{"formula": "low-density amorphous structure of InGaZnO4 at 4.75 grams per cubic centimetre", "case": "Zn atom (with a share of the trapped electrons; neighbours O at 1.92 and 1.93 Å; nearest metal In at 2.51 Å; 4.99 Å from the defect) at interstitial H (charge -1; as a hydroxyl; nearest metals Ga at 2.4 Å, In at 2.5 Å, Zn at 2.7 Å, In at 2.9 Å and In at 3.0 Å)", "xc": "HSE06 ΔSCF on r2SCAN geometries", "remark": "not checked against measurements; a learned potential made the glass; metals trap two of the electrons, and in HSE06 such forms are almost never as stable as charge +1; without the cell's charged background, about 0.2 eV higher per unit of positive charge", "core-level Zn 2p binding-energy shift (relative to its element's mean in the defect-free film) [eV]": 0.19}